First-principles data

La3SbS5Cl2 (Cc), 121Sb Mössbauer spectrum / r²SCAN+rVV10 / chemical isomer shift of antimony with respect to InSb -3.65 mm/s / Mössbauer quadrupole coupling of antimony 10.71 mm/s / V_zz(Sb) -24.4 ×10²¹ V/m² / EFG asymmetry (Sb) 0.24